{"formula": "dissociation of adsorbed HF into adsorbed F and H on the Si-terminated (112) surface of tetragonal MoSi2 precovered with 16.9 F per nm²", "case": "in-plane cell area 1.24 nm²", "xc": "optB88-vdW//rev-vdW-DF2", "remark": "the same calculation in rev-vdW-DF2 missed its lab check on clean surfaces' barriers; the layer has a lower arrangement that the search missed; the barrier may be too high, as the path starts above the reactants' lowest state; the surface itself rearranges; the layer rearranges into a higher form than its reference, and a lower one may exist; may include a further rebuilding of the surface", "TS energy vs. gas-phase reactant [eV]": 0.88, "ΔΔE_TS (covered − clean, each vs. gas phase) [eV]": 0.79}
{"formula": "β-Si3N4(0001) surface terminated with 6.0 NH2 and 6.0 NH per nm²", "case": "band of the bend of NH bonded to two Si (the highest in wavenumber of 4 such; one mode per cell) at the reacting site after the step N-H* + SiCl4 → N-SiCl3* + HCl, in-plane cell area of 1.5 nm²", "xc": "PBEsol", "remark": "such values missed their lab check in r2SCAN+rVV10; the product may have lower forms", "harm. freq. [cm⁻¹]": 1258}
{"formula": "initially bare GaAs(110), after adsorbing 3.0 Br per nm²", "case": "removal of one surface atom as GaBr3(g), 1.35 nm² cell", "xc": "rev-vdW-DF2//r²SCAN+rVV10", "remark": "not checked against measurements; a rebuilt layer, which a real surface needn't reach; an upper bound", "lowest removal energy found among the sites, with any ligands supplied by the surface [eV]": 3.89}
{"formula": "a-InGaZnO (In:Ga:Zn = 3:1:2)", "case": "O atom (neighbours Ga at 1.88 Å (which has 4 O), In at 2.08 Å (5 O), Zn at 2.16 Å (4 O), In at 2.28 Å (6 O); 2.06 Å from the defect) at an O vacancy (charge +2; the missing O was bonded to 1 In, 1 Ga and 1 Zn; nearest metals Zn at 1.8 Å, Ga at 2.0 Å, In at 2.6 Å, In at 3.3 Å and In at 3.4 Å)", "xc": "HSE06 on r²SCAN geometries", "remark": "such values missed their lab check; a learned potential made the glass; the structure isn't a minimum in HSE06", "¹⁷O quadrupole coupling constant (C_Q) [MHz]": 3.58, "asymmetry ηQ of the quadrupole coupling tensor": 0.76}
{"formula": "step MoBr4* + H* → MoBr3* + HBr* on Si-terminated Mo3Si(110) at a pre-existing H coverage of 14.8 per nm²", "case": "in-plane cell area 1.35 nm²", "xc": "optB88-vdW//rev-vdW-DF2", "remark": "the same calculation in rev-vdW-DF2 missed its lab check on clean surfaces' barriers; the barrier may be too high, as the path starts above the reactants' lowest state; the layer rearranges into a higher form than its reference, and a lower one may exist; the clean surface's value is doubtful", "ΔΔE_TS (covered − clean, each vs. gas phase) [eV]": 1.49}
{"formula": "a-InGaZnO (In:Ga:Zn = 3:2:1)", "case": "O atom (bonded to 2 In, 1 Ga and 1 Zn; 3.54 Å from the defect) at an O vacancy (charge 0; the missing O was bonded to 2 In, 1 Ga and 1 Zn; nearest metals In at 1.7 Å, Ga at 1.8 Å, Zn at 2.2 Å, In at 2.4 Å and In at 3.4 Å)", "xc": "HSE06 on r²SCAN geometries", "remark": "such values missed their lab check; a learned potential made the glass", "¹⁷O quadrupole coupling constant (C_Q) [MHz]": 2.73}
{"formula": "near-interface C_O plus F in an a-SiO2/a-InGaZnO4 stack", "case": "1.7 Å into the a-InGaZnO4 from interface 1", "xc": "r2SCAN", "remark": "one site in one model; includes a wider rearrangement of the stack; an unsure charge correction; its depth differs with its charge; not checked against measurements", "passivation reaction energy at the midgap Fermi level of amorphous InGaZnO4, chemical potential set by F2 molecules (negative if exothermic) [eV]": -2.17, "energy change on passivation from HF, evolving 1/2 H2, with the Fermi level at midgap of amorphous InGaZnO4 (exothermic < 0) [eV]": 0.65}
{"formula": "interstitial O near the amorphous Al2O3/β-Ga2O3(-201) interface", "case": "4.2 Å into the β-Ga2O3 from interface 1, bonded to 2 O at charge +2, bonded to 3 Ga at charge -2", "xc": "r2SCAN", "remark": "one site in one model; shallow levels aren't counted; its depth differs with its charge", "favored defect charge state with the Fermi level at EV of β-Ga2O3 [e]": 1, "equilibrium charge state for EF at EC of β-Ga2O3 [e]": -2}
{"formula": "a Si dangling bond (backed by three N) with added H near the interface of Si3N4 on the polar faces of GaN", "case": "5.1 Å into the amorphous Si3N4 from interface 2, the N face, (000-1), of GaN against Si3N4", "xc": "HISS", "remark": "one site in one model; shallow levels aren't counted; a lower structure may be missing; a form with H as a separate proton is probably lower", "stable charge state across the GaN band gap [e]": 0.00}
{"formula": "ordered AlSb0.75As0.25", "sg": "P-43m", "case": "Ca atom occupying an Al lattice site (CaAl), ordered alloy, at the chemical-potential limit that minimizes the defect formation energy, μ_Ca = -2.25 eV and μ_Al = -0.48 eV referenced to the elements", "xc": "r²SCAN+rVV10 with HSE06 band edges", "remark": "not converged with the cell's size; not checked against measurements", "formation energy (charge 0, Fermi level at VBM) [eV]": 2.23}
{"formula": "the reaction TiI4(g) + 3/2 Si2H6(g) → TiSi2(s) + SiI4(g) + 9/2 H2(g)", "xc": "rev-vdW-DF2", "remark": "this method missed its lab check, putting depositions too far uphill", "ΔEel for the reaction [eV]": -0.42, "thermodynamic driving force as ΔG of reaction at 200 °C, each gas at 1 bar [eV]": -1.85, "thermodynamic driving force as ΔG of reaction at 300 °C, each gas at 1 bar [eV]": -2.11, "thermodynamic driving force as ΔG of reaction at 400 °C, each gas at 1 bar [eV]": -2.37}
{"formula": "shorted thin-film capacitor of wurtzite-structured Al0.67Sc0.33N(0001) with Ti-terminated TiN(111) as top and bottom electrodes", "case": "8 cation layers, zigzag-chain ordered alloy, rock-salt TiN lattice-matched to the film, abrupt monodomain, interfacial electrode metal plane at the top interface substituted by W, polarization directed toward the top interface", "xc": "PBEsol on r²SCAN+rVV10 geometries", "remark": "the same calculation in HSE06 missed its lab check; the electrode is strained by up to 5.6%; an electrode reconstructed", "n-type SBH (polarization away from the interface) [eV]": 0.52, "conduction-band offset from the electrode Fermi level (P toward the interface) [eV]": 1.18, "p-type SBH (polarization away from the interface) [eV]": 2.35, "hole SBH at the interface on the head side of the polarization vector [eV]": 1.69}
{"formula": "nitrogen-doped polar orthorhombic ZrO2 (space group Pca2_1), N on 3.12% of anion sites, compensating V_O on 1.56% of O sites", "case": "(001) film at 0% biaxial strain, Zr32O61N2 cell, lowest unconstrained path found for polarization reversal in 32 formula units", "xc": "r²SCAN+rVV10", "V/N_cation at the transition state [Å³]": 34.02, "computed band gap (at the transition state) [eV]": 3.85}
{"formula": "Janus MoSSe homobilayer with atomic sequence Se-Mo-S-S-Mo-Se and stacking sequence AbA BcB from bottom to top", "case": "compressed along the stacking direction at 8 GPa, stacking written bottom first, anions in caps", "xc": "LDA", "remark": "not checked against measurements", "valence band edge referenced to the upper vacuum level [eV]": -4.300, "E_CBM − E_vac (top side) [eV]": -4.043}
{"formula": "dissociation step *SiClCH2CHCH2 → *CH2CHCH2 + *SiCl on the (110) facet of CoSi2 terminated by both Co and Si", "xc": "r²SCAN+rVV10//rev-vdW-DF2", "remark": "not checked against measurements; the surface itself rearranges", "reaction energy with each species adsorbed separately [eV]": -0.22}
{"formula": "CH2CO on the mixed aluminum/ruthenium-terminated RuAl (110) surface", "xc": "rev-vdW-DF2", "remark": "some starts fell apart, so it may be short-lived", "shortest adsorbate-to-substrate C–Ru bond distance [Å]": 2.02, "shortest adsorbate-to-substrate C–Al bond distance [Å]": 2.50, "shortest adsorbate-to-substrate O–Al bond distance [Å]": 1.88, "shortest adsorbate-to-substrate O–Ru bond distance [Å]": 2.38, "C–H bond distance in the adsorbate [Å]": 1.09, "d_C–C of the adsorbed species [Å]": 1.41}